Within TASK, the titanium cobalt iridium arsenide Ti₄Co₃IrAs₄ (P4̄3m) is found to have a median optical transition energy of 3.731 eV. Within GGA-PBEsol, strontium stannate (Imma) (+2.4% axial strain in the [010] direction) is found to have an electron band mass of 0.35 m_0. Y3Co2In4 (P-6) was studied in PET-OMat-S (machine-learned potential), where its formation energy per atom equals -0.4 eV atom⁻¹. C₈H₉N₃O₂S₂ (P1̄) was studied in HSE06+D3(BJ), where its formation energy per atom equals -0.2 eV atom⁻¹. Fe8Pd3Pt2Ni3 (Amm2) was studied in SevenNet-0 (machine-learned potential), where its Voigt–Reuss–Hill shear modulus equals 32.08 GPa, its Hill-averaged Young's modulus equals 88.23 GPa, its Poisson's ratio (Voigt–Reuss–Hill average) equals 0.375, its vL (polycrystal) equals 3.874 km s⁻¹, its polycrystalline shear wave velocity equals 1.732 km s⁻¹ and its Debye temperature (elastic) equals 247.9 K. the Mn-Fe-Pd-Ni compound MnFe₃Pd₃Ni (Pmm2) was studied in r2SCAN meta-GGA, where its unit cell dimension a equals 2.723 Å, its lattice parameter b equals 3.638 Å, its lattice constant c equals 10.83 Å, its ρ_calc equals 9.289 g cm⁻³, its mean nearest-neighbour distance equals 2.616 Å and its shortest Fe–neighbor distance in the first coordination shell equals 2.572 Å. Within r2SCAN meta-GGA, InAl₃Sb₂As₂ (R3m) ((0001)-plane biaxial strain: -2.25%) is found to have a strain energy per atom of 11.59 meV/atom and a half-trace of the in-plane stress tensor (compression negative) of -3.091 GPa. Within optB86b-vdW, the zinc gallium aluminum selenide ZnGaAlSe₄ (I4̄) (lattice parameters set to ZnGaAlS₄ values) is found to have a computed Eg^dir of 2.198 eV. Within G0W0+BSE, pyrite-type GeN₂ is found to have a binding energy E_bind of the lowest momentum-direct exciton of 0.283 eV and an index of refraction at 589 nm (excitons included) of 2.615. Within GW (G0W0@r²SCAN), ZnAl₄As₄S (R3m) ((0001)-plane biaxial strain: -2.4%) is found to have a computed bandgap of 2.0 eV. the Co-Pt-Au-Cu compound Co₂Pt₄AuCu (P4mm) ((110)-plane biaxial strain: -3%) was studied in PET-OMat-S (machine-learned potential), where its strain energy per atom equals 18.40 meV/atom and its half-trace of the in-plane stress tensor (compression negative) equals -7.375 GPa. the strontium vanadium fluoride SrVF₆ (Fm3̄m) was studied in r2SCAN meta-GGA, where its ρ_calc equals 2.715 g cm⁻³, its mean nearest-neighbour distance equals 1.918 Å, its unit cell dimension a equals 8.517 Å and its mean distance between the vanadium site and the 6 closest atoms equals 1.848 Å. Within EAM (force field), the Ni-Cu-Al compound Ni₂Cu₄Al₉ (P3̄m1) is found to have a bulk elastic modulus of 88 GPa. Within PBEsol+DMFT, the manganese ruthenium silicide MnRuSi (Cm) (lattice parameters set to MnFeSi values) is found to have a largest screened d-shell local moment in the paramagnetic phase of 2.320 μ_B and a maximum instantaneous local moment of a d shell of 2.738 μ_B. Within rVV10, W₂MnTe₄Se₂ (P3m1) (remark: not the ground state) is found to have an electronic density of states near the Fermi level (within about 0.2 eV) of 0.372 states/eV per atom, a degree of spin polarisation around EF of -11.38 % and a maximum spin magnetic moment on a single atom of 3.025 μ_B. the vanadium nitride V₄N (Pm3̄m) (lattice parameters set to Mn₄N values) was studied in GGA-PBEsol, where its mean nearest-neighbour distance equals 1.997 Å and its mean first-shell distance at the V site equals 2.354 Å. Within HSE12s, the strontium manganese iron oxide Sr₃MnFeO₇ (I4mm) is found to have a net spin moment of 0.6 Bohr magnetons per atom. Ti4PtNiAl6 (Imm2) (-0.5% biaxial strain in the (001) plane) was studied in HSE06 hybrid DFT, where its cell volume per atom equals 15 Å3/atom. C₂₀H₂₀S₂ (P1̄) (pressurized to 2 GPa) was studied in SCC-DFTB+LJ (tight binding) (remark: doubtful), where its hole conductivity effective mass (directional harmonic mean) equals 7.894 m_0. PSeF₃ (Pmn2₁) (pressurized to 8 GPa) was studied in r²SCAN+D3(BJ), where its cell volume per atom equals 14 Å3/atom. Tl3ErV2O8 (P-3m1) was studied in GGA-PBEsol, where its ρ_calc equals 7.277 g cm⁻³, its mean nearest-neighbour distance equals 1.948 Å, its unit cell dimension a equals 5.923 Å, its lattice constant c equals 7.588 Å and its mean first-shell distance at the Tl site equals 2.883 Å. Within r²SCAN+rVV10, the lithium molybdenum telluride Li₂MoTe₄ (I4̄2m) (pressurized to 3 GPa) is found to have a cell volume per atom of 28 Å3/atom. Within r²SCAN+D4, CO2 (Pa-3) is found to have a computed Eg^dir of 7.503 eV. Within AM05, rubidium hexafluororuthenate(V) (R3̄m) is found to have a net spin moment of 0.4 Bohr magnetons per atom.